Formula & Symmetry & Theory & Bulk modulus [GPa] \\
\hline
ZrInBa2Se5 & Cmc2_1 & r2SCAN+rVV10 & 42 \\